DFT results

Within rSCAN, Al3Cu (P4/mmm) is found to have a theoretical bandgap energy of 0.00 eV.
Within B3LYP, Li3As (P63/mmc) (+2% uniaxial strain along [0001]) is found to have a theoretical bandgap energy of 1.86 eV.
Within GW (G₀W₀@PBEsol), B2NP (P-4m2) (+1% uniaxial strain along [001]) is found to have a theoretical bandgap energy of 1.37 eV.
LaYO3 (P3m1) was studied in GW (G₀W₀@PBE), where its theoretical bandgap energy equals 5.91 eV.
ilmenite-type ZnTiO3 (R-3) was studied in PBE0, where its theoretical bandgap energy equals 5.47 eV. In experiments on it, the band gap is 3.1 eV.
GaBPSb (P3m1) (at 1.5 GPa) was studied in HSE06@PBE, where its theoretical bandgap energy equals 1.25 eV.
Within r2SCAN, Ni2LuSi2 (I4/mmm) is found to have a theoretical bandgap energy of 0.00 eV.
Within LDA, AuScGe (F-43m) (on the lattice of ScAuSn) is found to have a theoretical bandgap energy of 0.24 eV.